{"compound": "MgCd2CuO4", "space_group": "P3m1", "method": "GGA-PBE", "average volume per atom [Å3/atom]": 14.3}
{"compound": "monoclinic BeCd₄Se₂Te₃", "space_group": "Cm, no. 8", "system": "ε_[001] = -2%, uniaxial", "method": "r²SCAN", "average volume per atom [Å3/atom]": 29.7}